Simulation summary

Calculations on the elementary step Si2Cl6* → SiCl2SiCl3* + Cl* on the Si termination of C54-TiSi2(111) at 8.8 nm⁻² Si precoverage (slab cell with a surface area of 1.36 nm²) with harmonic transition-state theory on r2SCAN+rVV10//rev-vdW-DF2 (remark: the same calculation in rev-vdW-DF2 missed its lab check on clean surfaces' barriers; DFT didn't follow the whole path) yield a log₁₀ of the forward rate constant k_f (s⁻¹) at 200 °C of 6.3, a log₁₀ of the forward rate constant k_f (s⁻¹) at 300 °C of 7.3, a log₁₀ of the forward rate constant k_f (s⁻¹) at 400 °C of 8.0, a log10 of the reverse reaction rate per site in s⁻¹ at unit coverages and 300 °C of 0.7 and a log10 of the reactive sticking coefficient at 300 °C of -5.5. Calculations on Al_Ga–Zn_Ga in α-GaN (charge -1, atom: Al with 4 N at 1.85 to 1.91 Å, part of the defect) with r2SCAN ΔSCF (remark: such values missed their lab check, which had only other elements) yield an Al 2p XPS chemical shift vs. Al on the Ga site (q = 0) of -0.53 eV, an initial-state Al 2p binding-energy shift with respect to the Al_Ga defect with charge 0 of -0.52 eV and a final-state relaxation contribution to the Al 2p BE shift (reference: Al on the Ga sublattice at charge 0) of -0.01 eV. With DFT (r2SCAN), we obtain for an In atom (bonded to 6 O; 2.63 Å from the defect) at interstitial H (charge -1; as a hydroxyl; nearest metals In at 2.4 Å, Ga at 2.4 Å, In at 2.6 Å, In at 2.6 Å and In at 3.1 Å) in amorphous In-Ga-O with In:Ga = 2:1 (remark: such values missed their lab check, which had only other elements; a learned potential made the glass; metals trap two of the electrons, and in HSE06 such forms are almost never as stable as charge +1; includes a lasting rearrangement of the glass) a ¹¹⁵In nuclear quadrupole coupling constant (C_Q) of -52 MHz and a quadrupole asymmetry parameter η of 0.78. Calculations on Cl-precovered Rh(211) (5.6 Cl per nm²) with adsorbed NH2 (slab cell with a surface area of 1.07 nm²) with rev-vdW-DF2 yield a shortest N–Rh bond length between adsorbate and surface of 2.02 Å and a nitrogen–hydrogen bond length in the adsorbate of 1.03 Å. Calculations on aniline adsorbed on bare amorphous HfO2 (intact molecule, surface coverage 0.84 nm^-2) with r2SCAN+rVV10 (remark: one small patch, and a learned potential made the glass) yield an E_def,surf of 0.30 eV, an adsorbate strain energy (distortion/interaction analysis) of 0.07 eV, an E_int between the deformed adsorbate and surface of -2.50 eV and an E_c^nl contribution to E_ads of -0.55 eV. Calculations on N2H4* → NH2NH* + H* on Mo(110) precovered with 2.9 (CH3)3CN/nm² (slab cell with a surface area of 1.75 nm²) with rev-vdW-DF2 (remark: this method missed its lab check on clean surfaces' barriers; any barrier to entering the layer is left out) yield an apparent activation energy relative to the gas-phase reactant of -0.63 eV. With DD-PBE0 on HSE06 geometries, we obtain for Al_Ge–Ga_Ge in rutile GeO2 (charge 0, spin 1, about Cs symmetry, nucleus: Ga with 6 O at 1.87 to 2.06 Å, part of the defect, 2.06 Å from the atom with the most spin) a ⁶⁹Ga quadrupolar coupling constant C_Q of 19.7 MHz and a N↑ − N↓ in the atom's Voronoi cell of -0.011 electrons. Calculations on a C atom (in CHO2; bonded to H and 2 O) of reacted HCOOH (split into CHO2 (on Ga) and H (on O)) on adsorbate-free β-Ga2O3(010) (adsorbed at a surface density of 0.73 × 10¹⁴ per cm²) with r2SCAN ΔSCF on r2SCAN+rVV10 geometries (remark: not checked against measurements; the surface is metastable, as it has a lower form; other products may be lower) yield a ΔE_IS(C 1s) relative to C bonded to H and 2 O in gaseous HCOOH of 1.59 eV.